Within PBEsol, HfRuNi4 (F-43m) is found to have a density of 11.61 g/cm³, a mean NN distance of 2.476 Å, a unit-cell edge length a of 6.651 Å and a Ru-site bond length averaged over the 16 nearest neighbours of 2.787 Å.
Within PBEsol, PdBiSn (R3m, #160) is found to have a volume of 24 Å³ per atom.